DFT results

Within DFT-HSE06, Ag2CdSiSe4 (space group Pmn21, orthorhombic) is found to have a formation energy per atom of -0.49 eV/atom.
Within DFT (LDA), Hf2Zr2O (space group P-3m1, trigonal) is found to have a formation energy per atom of -1.13 eV/atom.
VCu3 (space group Pm-3m, cubic) was studied in rVV10, where its formation energy per atom equals 0.24 eV/atom.
H4NiO2Br2 (space group C2/m, monoclinic) was studied in DFT-r2SCAN, where its formation energy per atom equals -0.96 eV/atom.
Within DFT (LDA), Y6CrIn2N3 (space group C2/m, monoclinic) (remark: doubtful: it includes the strain energy of another functional's geometry) is found to have a formation energy per atom of -1.14 eV/atom.
AgMg2Ga (space group R3m, rhombohedral) was studied in DFT (LDA), where its formation energy per atom equals -0.10 eV/atom.
Sc3ZrO (space group Pm-3m, cubic) was studied in rSCAN, where its formation energy per atom equals -1.20 eV/atom.
Within DFT (LDA), CaTa2O6 (space group P-31m) is found to have a formation energy per atom of -3.33 eV/atom.
Within DFT-PBEsol, TaVC (space group P31m, trigonal) is found to have a formation energy per atom of -0.54 eV/atom.
Within DFT-r2SCAN, scandium monogermanide (space group Pnma, orthorhombic) is found to have a formation energy per atom of -0.90 eV/atom.
LuSi2NbO8 (space group I-4, tetragonal) was studied in r²SCAN+rVV10, where its formation energy per atom equals -3.18 eV/atom.
InGaAl2AsPSb2 (space group P1, triclinic) was studied in DFT-PBEsol, where its formation energy per atom equals -0.19 eV/atom.
Within DFT (LDA), Zr2TeSe (space group Imma) (remark: doubtful: it includes the strain energy of another functional's geometry) is found to have a formation energy per atom of -1.07 eV/atom.
Within DFT-PBEsol, lutetium pyrosilicate (space group Fd-3m, cubic) is found to have a formation energy per atom of -3.21 eV/atom.
Within DFT-PBEsol, TaMoRu3Ir3 (space group P-6m2, hexagonal) is found to have a formation energy per atom of -0.36 eV/atom.
Within DFT-HSE06, BaPdGa (space group P4/nmm, tetragonal) (remark: doubtful: it includes the strain energy of another functional's geometry) is found to have a formation energy per atom of -0.69 eV/atom.
Within GAM, Ba4AlGaTe8 (space group Pm) is found to have a formation energy per atom of -0.89 eV/atom.
TiWNiAl (space group F-43m, cubic) was studied in optB88-vdW, where its formation energy per atom equals -0.08 eV/atom.
L21 Ni2CuSb was studied in DFT-HSE06, where its formation energy per atom equals -0.19 eV/atom.
Within DFT-PBEsol, ordered Sn0.375Ge0.625 (space group Pmm2, orthorhombic) is found to have a formation energy per atom of 0.05 eV/atom.
CsBrF2 (space group P63/mmc) was studied in BEEF-vdW, where its formation energy per atom equals -1.94 eV/atom.
Within rVV10, In5N2PAs2 (space group R3m, rhombohedral) (remark: doubtful: it includes the strain energy of another functional's geometry) is found to have a formation energy per atom of 0.09 eV/atom.
Sr2IrNi (space group R3m, rhombohedral) was studied in HSE06+D3(BJ), where its formation energy per atom equals -0.04 eV/atom.
InAlTeS2 (space group Cm, monoclinic) was studied in r²SCAN+D3(BJ), where its formation energy per atom equals -0.73 eV/atom.